GGA-PBEsol gives Zr2SiSb3 (space group P2_1/m, monoclinic) a volume of 21.7 Å³ per atom.
r2SCAN+rVV10 gives NaAcS2 (space group I4_1/amd, tetragonal) a net magnetic moment of 0.00 μB per atom.
HSE predicts that RbTa(AsO4)2 (space group P-3m1, trigonal) has a formation energy of -1.89 eV per atom.
r²SCAN gives MgZn5O6 (space group Cm, monoclinic) a density of 5.25 g/cm³, an energy above competing phases of 27 meV/atom and a cohesive energy of 4.01 eV/atom.
Boltzmann equation in PET-MAD, on a structure that the potential relaxed and DFT didn't predicts that K3Na3P2 (space group P21/m) (temperature: 300) has a share of the lattice thermal conductivity that is tunnelling between modes at 300 K by the Boltzmann equation in a learned potential of 43 %, a share of the heat-carrying phonons' scattering that is by four-phonon collisions at 300 K by the Boltzmann equation in a learned potential of 14 % and a free path beyond which half of the heat is carried at 300 K by the Boltzmann equation in a learned potential of 4.5 nm.
r²SCAN predicts that Li2VWO6 (space group P1, triclinic) has a volume of 9.9 Å³ per atom.
phonons alone in PBEsol, at 300 K gives KMg2In4 (space group P4/mmm) a mean free path of electrons at 300 K of 9.5 nm.
r²SCAN predicts that PtSe (space group P4/mbm, tetragonal) has a net magnetic moment of 0.00 μB per atom.